According to r2SCAN, CaTlSbBr6 [P312] has a formation energy of -1.4 eV per atom.

According to HSE06, Hf2InTa [P4/mmm, tetragonal] has a formation energy of -0.1 eV per atom.

At the r2SCAN level, BeLi2Sb2Zn [P-4m2, tetragonal] shows a formation energy of -0.3 eV per atom.

According to SOGGA, TaPd2 [Cmcm] has a formation energy of -0.5 eV per atom.